Calculated properties

InCd2LiTe2Se2 (space group Fmm2)
functional: N12
longitudinal acoustic velocity (polycrystalline average): 3.201 km/s
polycrystalline transverse sound velocity: 1.654 km/s
Debye temperature from elastic constants: 176.8 K